According to r2SCAN-D4//ωB97X-D3(BJ), the gas-phase ion-pair formation e⁻ + BH(NHMe)2 → BH(NHMe)⁻ + NHMe⁺ (rearranged) + e⁻ (remark: not checked against measurements) has a thermochemical threshold energy at 0 K of 11.28 eV.

At the HSE06-D3(BJ)//r2SCAN+rVV10 level, the reaction Ru(tmm)(CO)3 → Ru(tmm)(CO)2* + CO (Ru(tmm)(CO)3 = tricarbonyl(trimethylenemethane)ruthenium) at a full inhibitor layer of (dimethylamino)trimethylsilane (bound by SiMe3(NMe2) + H* → SiC3H9* + C2H7N; 2.0 per nm²), less one molecule per cell, on β-Si$_{3}$N$_{4}$(0001) with mixed OH/NH termination (6.0 and 6.0 groups per nm², respectively) (1.50 nm² cell) (remark: not checked against measurements; an unconfirmed saddle; the slab has a lower form) shows a transition-state energy (relative to the separated reactants) of 0.98 eV, an activation barrier (from the adsorbed state) of 1.71 eV and a shift of the transition-state energy by the inhibitor (inhibited less uninhibited surface, each at its best site) of -0.16 eV.